First-principles data

compound & system & functional & remark & C_Q (e²qQ/h) of ¹⁷O [MHz] \\
\hline
amorphous multicomponent oxide with In, Ga and Zn cations in a mole ratio of 2:3:1 & O atom (bonded to 2 In and 1 Ga; 3.05 Å from the defect) at an O vacancy holding two H (charge +2; as one H on metal and a hydroxyl; the missing O was bonded to 2 In, 1 Ga and 1 Zn; nearest metals Ga at 1.8 Å, In at 2.2 Å, Zn at 2.5 Å, In at 2.5 Å and In at 3.6 Å) & HSE06 on r2SCAN geometries & such values missed their lab check; a learned potential made the glass & 6.48 \\